Calculated properties

compound & method & remark & result \\
\hline
phosphorus diffusing through bulk molybdenum & RPBE & the same calculation in r2SCAN missed its lab check & energy of substitutional P above the most favourable P configuration there 0.00 eV; energy of the P_Mo–V_Mo pair relative to the most stable P state there 2.44 eV; relative energy of the P interstitial or interstitialcy, referenced to the most stable P state there 3.55 eV \\
grain boundary diffusion of P along the Σ5 (210)[001] symmetric tilt grain boundary in fcc Ir & PBEsol & the same calculation in r2SCAN missed its lab check & energy of substitutional P above the most favourable P configuration there 0.00 eV; energy of the P_Ir–V_Ir pair relative to the most stable P state there 1.05 eV; relative energy of the P interstitial or interstitialcy, referenced to the most stable P state there 0.33 eV \\